We ran PET-OMat-S (machine-learned potential) on monoclinic AgRh₅Co₆Al₄ (Cm, no. 8) and found that its volume is 13.1 Å³ per atom. We ran PBEsol on monoclinic BaAgSbSe₃ (P2₁/m, no. 11) and found that its volume is 27.1 Å³ per atom.